Simulation summary

Task: estimate the DFT-HSE06 result for As_Al in sapphire (alumina) (charge -3, spin 1/2, about C1 symmetry, nucleus: Al with 6 O at 1.85 to 2.02 Å, 2.67 Å from the atom with the most spin) (remark: this charge is never the stable one; the isotropic part lacks core polarization).
Answer: ²⁷Al isotropic hyperfine coupling constant 17.8 MHz and ²⁷Al dipolar hyperfine coupling b (A∥ = a_iso + 2b) 5.01 MHz

Q: What does DFT-HSE06 give for the V_N–H_i pair in w-aluminum nitride (charge -1, spin 1/2, about C1 symmetry, nucleus: Al with 3 N at 1.90 to 1.92 Å, with the most spin) (remark: the isotropic part lacks core polarization)?
A: The ²⁷Al isotropic hyperfine coupling constant is 255 MHz and the ²⁷Al dipolar hyperfine coupling b (A∥ = a_iso + 2b) is 17.6 MHz.